At the r²SCAN + spin-orbit coupling level, intermetallic Sc₄Co₃Pd (P4/mmm, #123) shows an orbital moments (spins along c, Sc) of -0.008 μB and an orbital moments (spins along a, Sc) of -0.008 μB.
At the HSE06 + spin-orbit coupling level, the GaN–In₀.₁₂₅Al₀.₁₂₅Ga₀.₇₅N heterointerface, strained to GaN (0001) (remark: this method failed a lab check: barrier for holes) shows a hole barrier from the first layer into the second of -0.023 eV.
At the DFT-r2SCAN level, intermetallic Sr₈NiRh₂ (P-1, #2) shows a field gradient Vzz (Ni) of -2.07 ×10²¹ V/m², a field gradient's asymmetry (Ni) of 0.91, a quadrupole coupling size (Ni) of 8.12 MHz, a highest NQR line (Ni) of 4.58 MHz, a field gradient Vzz (Rh) of -3.45 ×10²¹ V/m² and a field gradient's asymmetry (Rh) of 0.43.
According to r²SCAN+rVV10, AsO2 (P-1) has a rms displacement along one axis at 0 K (As) of 0.038 Å and a rms displacement along one axis at 0 K (O) of 0.059 Å.